First-principles data

With hybrid DFT (HSE06), we obtain for the (010) surface of CaNiAl [Pbcm] (15.0 Å film) a calculated VBM–CBM gap of 0.0 eV.